First-principles data

PS₃Zn (R3̄, rhombohedral), 2D sheet, 2 layers by BEEF-vdW => IP 6.5 eV
Cu₂Ti (P6₃/mmc, hexagonal) by PBEsol (remark: without LO-TO splitting) => ω_max(Γ) 348 cm^-1